Computed values

According to rev-vdW-DF2, the reaction SiO* → O* + Si* on Mo(110) precovered with 10.7 O per nm² (1.12 nm² cell) (remark: this method missed its lab check on clean surfaces' barriers; the layer has a lower arrangement that the search missed; the saddle has no imaginary mode on a rigid slab; the layer rearranges into a higher form than its reference, and a lower one may exist) has an activation energy from the adsorbed reactant of 0.70 eV, an activation barrier for the back reaction starting from separately adsorbed products of 1.04 eV and a difference in gas-referenced transition-state energy between the covered and clean surfaces (covered − clean) of 1.19 eV.
At the r²SCAN+rVV10 level, Sr-alloyed rock-salt MgO containing 4 Sr in place of Mg per 16 formula units (one special quasirandom structure, stress-free) (remark: not checked against measurements) shows an energy relative to 0.75 rock-salt MgO + 0.25 rock-salt SrO of 431.6 meV per formula unit.
At the HISS level, missing O atom with F added, near the boundary of amorphous Al2O3 on amorphous InGaZnO4 (z = 2.4 Å into amorphous InGaZnO4, with z = 0 at interface 1) (remark: one site in one model; shallow levels aren't counted) shows an only stable charge state within the gap of amorphous InGaZnO4 of 1 e.
At the transition-state theory on optB88-vdW//r²SCAN+rVV10 level, bis(cyclopentadienyl)dihydridomolybdenum adsorbed on a full inhibitor layer of butanethiol (bound by BuSH → C4H9S* + ½ H2; 5.6 per nm²), less one molecule per cell, on clean (100) surface of TiN (in-plane cell area 1.78 nm², pressure of the gas 10 Pa) (remark: not checked against measurements; the reference layer relaxed to a lower form; with estimated vibrations) shows a log₁₀ of the equilibrium fractional surface coverage of the undissociated molecule at 250 °C, reactions excluded of -7.5.
According to scalar-relativistic Hartree-Fock, a neutral Sn atom interacting with a second neutral Sn atom in vacuum (lowest-lying state found, unrestricted orbitals) (remark: unlike r2SCAN's) has a twice the total spin projection (2S_z) at 0.35 Å of 2, a twice the total spin projection (2S_z) at 0.4 Å of 2, a twice the total spin projection (2S_z) at 0.45 Å of 2, a twice the total spin projection (2S_z) at 0.6 Å of 4, a twice the total spin projection (2S_z) at 0.9 Å of 2 and a twice the total spin projection (2S_z) at 2 Å of 2.
According to CCSD(T)//ωB97X-D3(BJ), gaseous AlH2(NEtMe) (name: (ethylmethylamido)dihydridoaluminium) has a vertical IP of 8.55 eV.
According to r²SCAN+rVV10, the reaction 1/2 S2(g) → S(surface) on S/Ni(100) with 16.7 S atoms nm⁻² adsorbed on the originally clean surface (0.96 nm² surface cell) (remark: this method missed its lab check; a rebuilt layer, which a real surface needn't reach; its electronic state is in doubt) has a mean ΔE_rxn from zero up to this coverage of -2.34 eV and a mean energy change of the reaction on going from 12.5 nm⁻² to this coverage of -1.77 eV.
According to ωB97M-V without VV10//ωB97X-D3(BJ), gaseous Zn(CH2tBu)Cl (name: chloro(neopentyl)zinc) (remark: not checked against measurements) has a static electronic polarizability (α_xx + α_yy + α_zz)/3 of 15.2 Å³.